ordered Cd0.25Zn0.75S0.5Se0.5 in #156 was studied in AM05+U, where its electron band mass equals 0.14 m0.

Within PET-OMat-S (machine-learned potential), ordered InP0.8As0.2 in #82 is found to have a softest optical mode frequency at q = 0 (negative if unstable) of 68.44 cm⁻¹, an average κ_L at room temperature of 37.47 W/mK, a κ_ph(300 K) perpendicular to the c axis of 38.26 W/mK, a lattice contribution to the c-axis thermal conductivity at room temperature of 35.89 W/mK and a Tr(κ_L)/3 at room temperature with zero isotopic mass variance of 37.61 W/mK.

CN in #58 ((010) biaxial strain, ε = -0.5%) was studied in PET-OMAD-S (machine-learned potential), where its mean atomic volume equals 6.1 Å3/atom.

Within r²SCAN, Ca2AgSi in Fm-3m is found to have an a-axis lattice constant of 7.235 Å, a crystallographic density D_x of 3.791 g cm⁻³ and a nearest-neighbor distance averaged over all atoms of 3.133 Å.